formula, space group, system, functional, result
monoclinic Al1 In1 Te3, Cm, -, PBE+D3(BJ), density of states N(E) averaged over approximately E_F ± 0.2 eV 0.279 states/eV per atom
cubic As1 Fe4, Pm-3m, -, PW91, density of states N(E) averaged over approximately E_F ± 0.2 eV 1.103 states/eV per atom; near-E_F spin polarization -70.53 %; largest single-site spin moment (m_max) 3.163 Bohr magnetons
hexagonal Ga1 Mn1 Pt1, P63/mmc, (0001) plane strained biaxially by -0.8%, TPSS, density of states N(E) averaged over approximately E_F ± 0.2 eV 0.541 states/eV per atom; near-E_F spin polarization -31.35 %; largest single-site spin moment (m_max) 3.266 Bohr magnetons
trigonal Ag1 Co2 Cu1, P3m1, -, RPBE, density of states N(E) averaged over approximately E_F ± 0.2 eV 0.558 states/eV per atom; largest single-site spin moment (m_max) 1.777 Bohr magnetons
YGa3Te4, I422, -, r2SCAN, density of states N(E) averaged over approximately E_F ± 0.2 eV 0.329 states/eV per atom
orthorhombic As1 P1 Ta2, Imm2, (001) plane strained biaxially by -3%, rSCAN, "density of states N(E) averaged over approximately E_F ± 0.2 eV 0.116 states/eV per atom; E_strain 37.18 meV atom⁻¹; average in-plane normal stress (+ tensile, − compressive) -12.16 GPa"
ZrTi3Si2Ge2, Pm, -, PBE, density of states N(E) averaged over approximately E_F ± 0.2 eV 0.321 states/eV per atom
rock salt tin arsenide, Fm-3m, -, revTPSS, density of states N(E) averaged over approximately E_F ± 0.2 eV 0.322 states/eV per atom; average electron speed at the Fermi level 14.72 10⁵ m/s
HfTaTi2Si4, Pmmm, at 6 GPa, PBEsol, density of states N(E) averaged over approximately E_F ± 0.2 eV 0.534 states/eV per atom
orthorhombic Mo1 Ti1, Cmmm, -, PBEsol, density of states N(E) averaged over approximately E_F ± 0.2 eV 1.164 states/eV per atom; average electron speed at the Fermi level 4.559 10⁵ m/s; isotropic shear modulus μ (Hill approximation) 45.86 GPa; modulus of elasticity (Hill average) 127.3 GPa; polycrystalline Poisson's ratio ν (Hill average) 0.388; polycrystalline longitudinal sound velocity 5.687 km/s
orthorhombic Sb1 Sn3, Pmmm, -, AM05, density of states N(E) averaged over approximately E_F ± 0.2 eV 0.542 states/eV per atom
rhombohedral S2 Ta1 V1, R-3m, -, LDA, density of states N(E) averaged over approximately E_F ± 0.2 eV 1.114 states/eV per atom; average electron speed at the Fermi level 3.253 10⁵ m/s; largest single-site spin moment (m_max) 0.000 Bohr magnetons
orthorhombic Ni1 Pt1 Si2, Pmn21, "-3% (001) biaxial strain, out-of-plane dimension fixed", PBE, "density of states N(E) averaged over approximately E_F ± 0.2 eV 0.270 states/eV per atom; E_strain 33.59 meV atom⁻¹; average in-plane normal stress (+ tensile, − compressive) -13.86 GPa"
hexagonal Hf1 N2 Nb1, P-6m2, -, LAK, density of states N(E) averaged over approximately E_F ± 0.2 eV 0.486 states/eV per atom; average electron speed at the Fermi level 5.556 10⁵ m/s
NaSbP2, Fd-3m, -, PBE, density of states N(E) averaged over approximately E_F ± 0.2 eV 0.959 states/eV per atom
rhombohedral C5 Hf4 Ta1, R-3m, (10-10) plane strained biaxially by +2%, PBE, density of states N(E) averaged over approximately E_F ± 0.2 eV 0.208 states/eV per atom